Relaxed structures from a DFT study of Si on Al's site next to Ti on Al's site in AlN (P63mc)

They can include metastable forms, forms that only their symmetry keeps from distorting, and reference structures, such as a clean host or a free molecule. Many lattices were held, and may come from another functional. Learned potentials proposed many of the starting structures, and made any amorphous part.

A supercell with the defect (78 Al, 80 N, 1 Si and 1 Ti atoms, charge -1, net moment 3 μB), relaxed in HSE06:
160
Lattice="-12.4285 0 0 6.2142 -5.3817 9.9579 -1.5536 13.4542 0" pbc="T T T"
Al -12.429 1.791 0.004
Al -9.323 1.799 0.006
Al -6.211 1.797 0.001
Al -10.876 4.489 0.002
Al -7.766 4.483 0.002
Al -1.555 4.486 0.038
Al -4.659 9.864 0
Al -1.554 9.861 0.008
Al -12.428 12.558 0.001
Al -6.216 12.56 0.006
Al -3.11 12.555 0.001
N -10.877 -0.9 1.901
N -7.767 -0.89 1.894
N -4.658 -0.903 1.898
N -1.552 -0.909 1.899
N -9.326 1.799 1.908
N -6.207 1.797 1.902
N -3.108 1.761 1.86
N -0.002 1.781 1.891
N -10.871 4.499 1.901
N -7.768 4.483 1.899
N -4.681 4.492 1.867
N -9.327 7.172 1.907
N -6.222 7.175 1.891
N -3.114 7.178 1.888
N 0.016 7.185 1.855
N -10.877 9.871 1.902
N -7.768 9.871 1.869
N -4.655 9.867 1.9
N -1.548 9.853 1.919
N -1.555 4.485 1.957
Al -10.879 0.896 2.498
Al -7.765 0.906 2.49
Al -4.658 0.892 2.5
Al -1.558 0.893 2.489
Al -9.322 3.598 2.498
Al -6.208 3.597 2.512
Al -3.155 3.559 2.477
Al 0.017 3.573 2.513
Al -10.891 6.291 2.47
Al -7.767 6.278 2.486
Al -4.663 6.274 2.49
Al -1.543 6.32 2.493
Al -9.313 8.976 2.468
Al -6.219 8.97 2.472
Al -3.113 8.955 2.512
Al 0.011 8.957 2.474
Al -10.871 11.666 2.48
Al -7.769 11.657 2.475
Al -4.661 11.654 2.495
Al -1.552 11.653 2.492
N -3.321 3.384 4.29
N -1.382 6.636 4.327
N -9.313 -1.79 4.384
N -6.229 -1.803 4.38
N -3.109 -1.807 4.394
N 0.012 -1.825 4.393
N -4.695 0.834 4.393
N -7.77 0.911 4.389
N -1.549 0.866 4.388
N 1.564 0.869 4.394
N 0.114 3.513 4.36
N -9.317 3.615 4.395
N -6.231 3.609 4.404
N -7.802 6.289 4.389
N -4.73 6.313 4.365
N 1.479 6.356 4.42
N 0.066 8.946 4.424
N -9.312 8.978 4.38
N -6.23 8.983 4.381
N -3.126 8.953 4.404
Ti -1.709 4.573 4.798
Al -7.763 -0.881 4.972
Al -4.674 -0.928 4.982
Al -1.549 -0.918 4.977
Al 1.558 -0.909 4.98
Al -3.138 1.727 4.98
Al -9.329 1.807 4.972
Al -6.204 1.813 4.974
Al 0.006 1.785 4.981
Al -7.764 4.495 4.985
Al -4.601 4.511 4.986
Al 1.535 4.474 4.988
Al -3.093 7.081 4.992
Al -9.322 7.198 4.982
Al -6.241 7.19 4.973
Si 0.04 7.255 4.977
Al -4.663 9.85 4.979
Al -1.572 9.831 4.977
Al -7.766 9.872 4.976
Al 1.598 9.895 4.987
N 0.019 7.199 6.766
N -6.215 -3.584 6.88
N -3.113 -3.585 6.883
N 0.003 -3.592 6.872
N 3.119 -3.58 6.882
N -7.766 -0.895 6.874
N -4.667 -0.908 6.884
N -1.553 -0.905 6.878
N 1.56 -0.906 6.881
N -6.217 1.793 6.883
N -3.11 1.776 6.882
N 0.005 1.779 6.883
N 3.108 1.797 6.877
N -7.773 4.491 6.886
N -4.676 4.485 6.902
N 1.562 4.491 6.881
N -9.323 7.181 6.877
N -6.223 7.181 6.881
N -3.114 7.197 6.906
N -1.531 4.475 7.026
Al -3.093 3.6 7.444
Al -1.572 6.253 7.43
Al -6.218 -1.791 7.478
Al -3.11 -1.794 7.47
Al 0 -1.795 7.462
Al 3.116 -1.784 7.477
Al -7.768 0.898 7.466
Al -4.66 0.895 7.463
Al -1.554 0.898 7.466
Al 1.554 0.896 7.462
Al -6.216 3.593 7.463
Al -0.003 3.584 7.467
Al 3.109 3.591 7.468
Al -7.766 6.278 7.473
Al -4.657 6.276 7.464
Al 1.559 6.272 7.456
Al -6.213 8.971 7.471
Al -3.112 8.974 7.47
Al 0.003 8.989 7.455
Al 3.116 8.971 7.471
N 1.553 -4.49 9.343
N -4.66 -4.482 9.371
N -1.555 -4.468 9.375
N 4.666 -4.491 9.36
N -6.221 -1.792 9.381
N -3.11 -1.791 9.371
N -0.001 -1.797 9.357
N 3.114 -1.794 9.375
N -4.66 0.891 9.36
N -1.554 0.893 9.369
N 1.556 0.895 9.357
N 4.658 0.89 9.37
N -6.222 3.592 9.368
N -3.122 3.578 9.377
N 0.023 3.576 9.381
N 3.111 3.59 9.369
N -7.771 6.277 9.376
N -4.662 6.284 9.374
N -1.542 6.31 9.355
N 1.546 6.286 9.352
Al 3.11 -3.598 9.943
Al 1.548 -0.894 9.948
Al -6.211 1.796 9.932
Al -4.662 4.483 9.947
Al -1.55 4.488 9.896
Al -3.102 7.184 9.944
Al -3.11 1.794 9.952
Al 0.002 1.791 9.955
Al 3.103 1.793 9.956

A supercell with the defect (78 Al, 80 N, 1 Si and 1 Ti atoms, charge -1, net moment 1 μB), relaxed in HSE06:
160
Lattice="-12.4285 0 0 6.2142 -5.3817 9.9579 -1.5536 13.4542 0" pbc="T T T"
Al -12.421 1.647 0.035
Al -6.211 1.796 0.004
Al -3.158 1.843 0.01
Al -1.54 4.45 0.004
Al -10.875 4.455 0.006
Al -7.771 4.49 0
Al -4.674 4.504 0.003
Al -12.415 7.138 0.009
Al -6.225 7.179 0.001
Al -9.371 12.565 0
Si -12.818 12.756 0.097
N -10.859 -0.888 1.872
N -7.763 -0.887 1.905
N -4.67 -0.891 1.903
N -9.318 1.792 1.901
N -6.212 1.799 1.908
N -3.112 1.807 1.914
N -10.869 4.49 1.91
N -7.767 4.486 1.904
N -4.663 4.491 1.903
N -1.557 4.487 1.909
N -9.322 7.178 1.901
N -6.219 7.174 1.904
N -3.105 7.177 1.898
N 0.001 7.168 1.911
N -10.878 9.864 1.906
N -7.772 9.87 1.902
N -4.662 9.863 1.903
N -1.55 9.873 1.899
N -1.571 -0.885 2.023
N 0.008 1.821 1.951
Al -10.879 0.913 2.507
Al -7.764 0.898 2.495
Al -4.657 0.897 2.495
Al -1.545 0.907 2.516
Al -9.322 3.586 2.488
Al -6.21 3.591 2.491
Al -3.11 3.596 2.502
Al 0.001 3.602 2.499
Al -10.87 6.281 2.498
Al -7.773 6.281 2.49
Al -4.659 6.284 2.486
Al -1.557 6.279 2.495
Al -9.324 8.971 2.486
Al -6.215 8.974 2.48
Al -3.107 8.975 2.485
Al -0.001 8.969 2.488
Al -10.863 11.663 2.46
Al -7.769 11.668 2.483
Al -4.67 11.667 2.486
Al -1.567 11.682 2.499
N -9.324 -1.784 4.372
N -6.217 -1.791 4.385
N -3.121 -1.795 4.4
N 0.014 -1.795 4.401
N -7.766 0.898 4.397
N -4.66 0.897 4.399
N -1.558 0.919 4.421
N 1.555 0.897 4.401
N -9.325 3.581 4.384
N -6.207 3.587 4.389
N -3.113 3.599 4.405
N -0.002 3.604 4.404
N -7.773 6.276 4.392
N -4.658 6.281 4.38
N -1.558 6.283 4.396
N 1.559 6.284 4.401
N -9.322 8.969 4.393
N -6.213 8.972 4.376
N -3.104 8.969 4.386
N -0.004 8.967 4.383
Al -7.768 -0.902 4.981
Al -4.666 -0.9 4.988
Al -1.558 -0.893 4.958
Al 1.558 -0.898 4.988
Al -9.318 1.791 4.987
Al -6.211 1.793 4.984
Al -3.113 1.803 4.994
Al -0.001 1.806 4.985
Al -7.768 4.471 4.963
Al -4.665 4.497 4.996
Al -1.556 4.492 4.993
Al 1.556 4.486 4.984
Al -9.32 7.179 5
Al -6.209 7.178 4.957
Al -3.114 7.178 4.99
Al -0.003 7.178 4.983
Al -7.762 9.87 4.968
Al -4.657 9.87 4.967
Al -1.552 9.866 4.98
Al 1.545 9.875 4.958
N 3.088 -3.572 6.846
N -7.766 4.45 6.847
N -6.207 7.181 6.835
N -6.196 -3.591 6.86
N -3.092 -3.582 6.859
N 0 -3.585 6.878
N -7.763 -0.911 6.886
N -4.663 -0.903 6.889
N -1.554 -0.892 6.872
N 1.552 -0.892 6.883
N -6.212 1.782 6.881
N -3.116 1.803 6.895
N 0 1.8 6.885
N 3.11 1.784 6.886
N -4.672 4.5 6.897
N -1.558 4.49 6.891
N 1.558 4.476 6.875
N -9.308 7.176 6.92
N -3.121 7.176 6.89
N -0.007 7.18 6.876
Al -7.724 6.242 7.416
Al -6.19 8.962 7.431
Al 3.098 9.012 7.437
Al -6.208 -1.815 7.499
Al -3.103 -1.796 7.462
Al -0.004 -1.791 7.466
Al 3.102 -1.792 7.475
Al -7.763 0.884 7.475
Al -4.661 0.888 7.478
Al -1.556 0.901 7.465
Al 1.55 0.901 7.473
Al -6.213 3.575 7.477
Al -3.118 3.601 7.484
Al -0.001 3.595 7.479
Al 3.109 3.583 7.469
Al -4.691 6.302 7.53
Al -1.563 6.288 7.484
Al 1.541 6.27 7.493
Al -3.104 8.971 7.472
Al 0.001 8.972 7.47
N -4.549 -4.501 9.317
N 4.571 -4.295 9.289
N -7.567 6.097 9.266
N 1.472 6.224 9.344
N -1.528 -4.477 9.369
N 1.539 -4.479 9.37
N -6.196 -1.843 9.396
N -3.096 -1.798 9.368
N -0.004 -1.786 9.371
N 3.08 -1.755 9.372
N -4.652 0.871 9.376
N -1.562 0.9 9.37
N 1.543 0.908 9.372
N 4.666 0.874 9.376
N -6.189 3.525 9.374
N -3.125 3.603 9.381
N -0.016 3.577 9.377
N 3.108 3.572 9.369
N -4.743 6.339 9.42
N -1.589 6.29 9.378
Ti 3.301 7.307 9.89
Al -3.062 -3.589 9.955
Al -3.117 1.802 9.956
Al 3.11 1.781 9.956
Al 4.695 4.408 9.956
Al -4.693 4.531 9.955
Al -1.564 4.497 9.956
Al 1.545 4.49 9.955
Al -0.005 7.165 9.954
